First-principles data

[r2SCAN+rVV10] (101) surface of α-cristobalite SiO2 with 4.9 Q³ silanols/nm², band of the Hf-O stretch of OH bonded to Hf (mixed with the motion of the slab's own bonds; the highest in wavenumber of 3 such; one mode per cell) at the reacting site before the step Hf-O-H* + ZrCl4 → Hf-O-ZrCl3* + HCl (earlier: HfCl4 binds at O-H and loses Cl as HCl, then H2O replaces the grafted group's Cl with OH, releasing HCl (three times)), A_cell = 1.6 nm² (remark: less sure, as it couples to atoms that were held): share of the named motion in the band = 65 %